Simulation summary

r²SCAN+rVV10 predicts that a surface Ti atom (bonded to 5 N, and to O of the adsorbate; 0.2 Å above the adsorbate-free surface's top heavy atom) beside the adsorbed product of the step MeOH → OMe* + H* (MeOH dissociates at a bond to H) on bare TiN (100) substrate (coverage 0.86 per nm²) (remark: the program warned about the relaxation's electronic state; the product may have lower forms) has a shortest bond length Ti-N of 2.13 Å, a longest bond length Ti-N of 2.31 Å and a bond length Ti-O (to the adsorbate) of 1.83 Å.